Simulation summary

crystal; symmetry; method; remark; formation energy [eV per atom]; lab value
CsCl-type TlI; Pm-3m, No. 221; PW91; -; -0.73; TlI (Cmcm): formation enthalpy -0.6436 eV/atom (298 K)
PbSc2SnO6; R32; MACE-MPA-0 (machine-learned potential); -; -2.42; -
Sb4OSe4Te; Cm, No. 8; MACE-MPA-0+D3(BJ) (machine-learned potential); -; -0.39; -
W4S3Se5; P3m1, No. 156; r2SCAN+rVV10; doubtful: it includes the strain energy of another functional's geometry; -0.72; -